According to r2SCAN+rVV10, Cs₂F₂O₂Ti [Cm] has a formation energy of -3.04 eV per atom.

According to r2SCAN+rVV10, half-Heusler HfIrSb has a formation energy of -1.03 eV per atom.

According to r2SCAN meta-GGA, LuZn2SbO6 [R3] has a formation energy of -2.18 eV per atom.

At the r2SCAN+rVV10 level, HfZr₃ [Pm-3m] shows a formation energy of 0.08 eV per atom.